Simulation summary

r2SCAN+rVV10 predicts that the band of the rock of CH3 bonded to N (the lower in wavenumber of 2 such; 3 modes per cell) at the reacting site after the step O-H* + Hf(NEtMe)4 → O-Hf(NEtMe)3* + HNEtMe on amorphous SiO2 with 4.1 OH per nm² (1.5 nm² cell) (remark: such values missed their lab check in r2SCAN+rVV10; one small patch, and a learned potential made the glass; the product may have lower forms) has a lowest harmonic normal-mode frequency within the band of 1106 1/cm and a highest harmonic frequency in the band of 1130 1/cm.